[HSE06] Si dangling bond (backed by three C) with added OH near the interface of SiO2 on the polar faces of 4H-SiC (model 2), 0.8 Å into the 4H-SiC from interface 1, the Si face, (0001), of 4H-SiC against SiO2 (remark: one site in one model; its depth differs with its charge): net spin moment of the cell at charge 0 = 0.00 μB
[HSE06] an O vacancy with added H near the interface of orthorhombic Hf0.5Zr0.5O2(100) on amorphous SiO2, 3.0 Å into the orthorhombic Hf0.5Zr0.5O2 from interface 1 (remark: one site in one model): net spin moment of the cell at charge -1 = 0.00 μB, d(H–Zr), shortest bond of the H atom, q = -1 = 1.896 angstrom, IAO partial charge on H (charge state -1) = -0.23 e